Computed values

Cd₂ZnSb₂ [P3m1, No. 156] / DFT-PBEsol / lowest ω_opt(Γ) (< 0 if imaginary) 43.13 cm⁻¹